DFT results

PBEsol predicts that Si: the Si(001) surface with 2 Br and 2 Si added, structure df5ebd has an energy referenced to the starting point of -0.31 eV.